First-principles data

Within r2SCAN+U+rVV10, Cs3Cu2CdBr9 (space group P-3m1) is found to have a ΔE_f of -1.21 eV per atom.

orthorhombic Cr1 In1 Mn1 S4 (space group No. 74) was studied in DFT (r2SCAN), where its bulk elastic modulus equals 79 GPa.

Within r2SCAN+rVV10, tetragonal Cd2 Cl7 Cs2 Rb1 (space group No. 139) is found to have a hole effective mass in the ab plane of 1.3 mₑ.

monoclinic Cu1 Pd4 Sc1 (space group No. 12) was studied in DFT (r2SCAN), where its scandium 3d density of states at the Fermi energy per eV per scandium atom equals 0.33, its palladium 4d density of states at the Fermi energy per eV per palladium atom equals 0.21 and its copper 3d density of states at the Fermi energy per eV per copper atom equals 0.11.

Within DFT (r2SCAN), MgHfIr2 (space group P4/mmm) is found to have a ΔE_f of -0.86 eV per atom.

Within r2SCAN+rVV10, SrPd3Bi3 (space group P63/m) is found to have a Drude plasma frequency of 3.05 eV, an rms Fermi velocity ⟨v_F²⟩^(1/2) of 4.04 ×10⁵ m/s, a ρλ of 22.7 ×10⁻¹⁶ Ω m², a lowest plasma frequency ω_p of 2.54 eV, a max. plasma freq. of 3.88 eV and a ρ × λ (best axis) of 14.9 ×10⁻¹⁶ Ω m².

Within r2SCAN+rVV10, trigonal Ag1 Cl6 Li1 Pu1 (space group No. 163) is found to have a CBM effective mass of 29.00 mₑ.

Within DFT (r2SCAN), tetragonal Ca1 Ir2 Zn4 (space group No. 139) is found to have a calculated VBM–CBM gap of 0.00 eV.

monoclinic Hf1 O4 Zr1 (space group No. 4) was studied in DFT (r2SCAN), where its average volume of hafnium atoms by Bader partitioning equals 9.8 Å^3, its average volume of zirconium atoms by Bader partitioning equals 9.9 Å^3 and its average volume of oxygen atoms by Bader partitioning equals 12.0 Å^3.

orthorhombic Ag5 Ca6 Zn1 (space group No. 65) was studied in DFT (r2SCAN), where its average Ca Bader charge equals 1.33 e, its average Ag Bader charge equals -1.35 e and its average Zn Bader charge equals -1.24 e.

triclinic Cl8 Cu2 Ir1 (space group No. 2) was studied in r2SCAN+rVV10, where its N(E_F) with SOC equals 0.40 per eV per atom and its SOC-corrected cohesive energy equals 3.04 eV per atom.

orthorhombic C12H8N2O4Zn (space group No. 43) was studied in r2SCAN+rVV10, where its effective mass of holes in the a direction equals 9.4 mₑ, its c-axis hole effective mass equals 14 mₑ and its hole effective mass along the b axis equals 19 mₑ.

orthorhombic N1 Pd1 Sc3 (space group No. 63) was studied in DFT (r2SCAN), where its saturation magnetization equals 0.095 T and its spin polarization at the Fermi level equals 27 %.

rhombohedral Al9 Pd3 Y1 (space group No. 155) was studied in DFT (r2SCAN), where its ρ × λ (worst axis) equals 33.9 ×10⁻¹⁶ Ω m².

orthorhombic Ce1 S5 U2 (space group No. 33) was studied in DFT (r2SCAN), where its average Ce Bader charge equals 1.87 e, its average U Bader charge equals 2.04 e and its average S Bader charge equals -1.19 e.

Within DFT (r2SCAN), tetragonal Mn1 P2 Pd7 (space group No. 139) is found to have a magnetic moment at the Mn site of 4.31 μ_B.

Within DFT (r2SCAN), tetragonal Al7 Au1 Sr2 (space group No. 115) is found to have a strontium 4d density of states at the Fermi energy per eV per strontium atom of 0.25, a gold 5d density of states at the Fermi energy per eV per gold atom of 0.081 and an aluminum 3p density of states at the Fermi energy per eV per aluminum atom of 0.19.

Within DFT (r2SCAN), monoclinic B3 Ca4 Eu1 O10 (space group No. 8) is found to have an average Ca Bader charge of 1.62 e, an average Eu Bader charge of 2.11 e, an average B Bader charge of 2.40 e and an average O Bader charge of -1.58 e.

orthorhombic Co1 Cu1 Ge1 S4 (space group No. 74) was studied in DFT (r2SCAN), where its electron density-of-states effective mass equals 0.46 mₑ, its effective conduction band density of states (300 K) equals 7.8e+18 cm⁻³, its CB1–CB2 separation equals 0.50 eV, its effective mass of a hole (m*_h) equals 1.2 mₑ, its hole density-of-states effective mass equals 2.6 mₑ and its N_v at 300 K equals 1e+20 cm⁻³.

Within hybrid DFT (HSE06), orthorhombic Ba1 La2 Mn1 N4 (space group No. 63) is found to have a calculated VBM–CBM gap of 0.00 eV.

Within hybrid DFT (HSE06), KCoTeO6 (space group P312) is found to have a calculated direct band gap of 2.18 eV and a calculated E_g (with SOC) of 2.10 eV.

Within DFT (r2SCAN), tetragonal Ag2 Sc1 Y3 (space group No. 123) is found to have a ΔE_f of -0.18 eV per atom.

rhombohedral Al1 Cu1 La1 Ni1 (space group No. 160) was studied in DFT (r2SCAN), where its mean atomic volume equals 19.2 Å³ per atom.

Y4Rh3Zn (space group P4/mmm) was studied in DFT (r2SCAN), where its number of electrons in occupied 4d states per Y atom equals 2.1, its E_F-referenced center of mass of the occupied Y 4d partial DOS equals -2.30 eV, its number of electrons in occupied 4d states per Rh atom equals 8.4, its E_F-referenced center of mass of the occupied Rh 4d partial DOS equals -2.40 eV, its number of electrons in occupied 3d states per Zn atom equals 9.9 and its E_F-referenced center of mass of the occupied Zn 3d partial DOS equals -7.51 eV.

Within DFT (r2SCAN), PdPtAuSn (space group F-43m) is found to have a density of 15.1 g/cm3.

Within DFT (r2SCAN), Ba3RhPt6B2 (space group R-3m) is found to have a mean atomic volume of 18.4 Å³ per atom.

Within DFT (r2SCAN), hexagonal N3 Zn1 Zr4 (space group No. 194) is found to have an ε_2 at 3 eV excluding the intraband (Drude) term of 6.6 and an ε_2 at 5 eV excluding the intraband (Drude) term of 5.8.

Within r2SCAN+rVV10, orthorhombic Ga3 I1 Te3 (space group No. 62) is found to have a Ga–Ga nearest-neighbor distance of 2.44 Å, a shortest Ga–I bond length of 2.54 Å and a shortest Ga–Te bond length of 2.63 Å.

Within DFT (r2SCAN), hexagonal Ca1 Cd1 H1 P1 (space group No. 186) is found to have a hole effective mass in the ab plane of 0.73 mₑ and a c-axis hole effective mass of 0.52 mₑ.

Within DFT (r2SCAN), Sr8IrIn2 (space group C2/m) is found to have a number of electrons in occupied 5d states per Ir atom of 8.8, an E_F-referenced center of mass of the occupied Ir 5d partial DOS of -1.67 eV, a number of electrons in occupied 5s states per In atom of 1.7, an E_F-referenced center of mass of the occupied In 5s partial DOS of -5.05 eV, a number of electrons in occupied 5p states per In atom of 3.7 and an E_F-referenced center of mass of the occupied In 5p partial DOS of -0.91 eV.

rhombohedral Ca3 Gd4 O9 (space group No. 146) was studied in hybrid DFT (HSE06), where its calculated VBM–CBM gap equals 5.21 eV.

Mg6ZnFeO8 (space group P4/mmm) was studied in r2SCAN+U, where its mean atomic volume equals 9.5 Å³ per atom.